Calculated properties

amorphous SiO₂ surface with an OH density of 4.1 nm⁻², reaction O-H* + TiI4 → O-TiI3* + HI at a full inhibitor layer of (dimethylamino)trimethylsilane (bound by SiMe3(NMe2) + H* → SiC3H9* + C2H7N; 2.8 per nm²), A = 1.45 nm², P = 10 Pa / transition-state theory on HSE06-D3(BJ)//r2SCAN+rVV10 (remark: not checked against measurements; one patch of a glass that a learned potential made; the slab has a lower form; with estimated vibrations) / log10 of the net rate per site in s⁻¹ at 250 °C, for this reaction in the absence of competing ones: -17.6 / log10 of the net rate per site in s⁻¹ at 400 °C, for this reaction in the absence of competing ones: -14.1 / log10 of the net rate per site in s⁻¹ at 550 °C, for this reaction in the absence of competing ones: -11.9
amorphous HfO₂ surface with an OH density of 6.7 nm⁻², reaction O-H* + Hf(NMe2)4 → O-Hf(NMe2)3* + HNMe2 (Hf(NMe2)4 = tetrakis(dimethylamido)hafnium) at a full inhibitor layer of dichlorodimethylsilane (bound by SiMe2Cl2 + H* → SiC2H6Cl* + HCl; 3.3 per nm²), less one molecule per cell,, A = 1.19 nm², P = 10 Pa / transition-state theory on ωB97M-V//r2SCAN+rVV10 (remark: not checked against measurements; one patch of a glass that a learned potential made; the top may be a constrained point on the way into the layer; with estimated vibrations) / log10 of the net rate per site in s⁻¹ at 150 °C, for this reaction in the absence of competing ones: -0.7 / log10 of the net rate per site in s⁻¹ at 250 °C, for this reaction in the absence of competing ones: -1.8 / log10 of the net rate per site in s⁻¹ at 350 °C, for this reaction in the absence of competing ones: -2.6
clean W(110) surface, reaction HfCl4 → HfCl3* + Cl* at a full inhibitor layer of butanethiol (bound by BuSH → C4H9S* + ½ H2; 6.1 per nm²), A = 1.48 nm², P = 10 Pa / transition-state theory on rev-vdW-DF2//r2SCAN+rVV10 (remark: not checked against measurements; from a constrained structure, not a true saddle; the final products' energy is unknown; the top may be a constrained point on the way into the layer; with estimated vibrations) / log10 of the net rate per site in s⁻¹ at 150 °C, for this reaction in the absence of competing ones: -47.2 / log10 of the net rate per site in s⁻¹ at 250 °C, for this reaction in the absence of competing ones: -38.4 / log10 of the net rate per site in s⁻¹ at 350 °C, for this reaction in the absence of competing ones: -32.4
clean Ru(0001) surface, reaction HfCp2Me2 → C12H15Hf* + H* (by C-H scission; HfCp2Me2 = bis(cyclopentadienyl)dimethylhafnium) at a full inhibitor layer of bis(dimethylamino)dimethylsilane (bound by SiMe2(NMe2)2 → SiC6H17N2* + ½ H2; 1.9 per nm²), less one molecule per cell,, A = 1.57 nm², P = 10 Pa / transition-state theory on optB88-vdW//r2SCAN+rVV10 (remark: not checked against measurements; assumes that the H is carried off; with estimated vibrations) / log10 of the net rate per site in s⁻¹ at 150 °C, for this reaction in the absence of competing ones: 4.1 / log10 of the net rate per site in s⁻¹ at 250 °C, for this reaction in the absence of competing ones: 4.1 / log10 of the net rate per site in s⁻¹ at 350 °C, for this reaction in the absence of competing ones: 4.0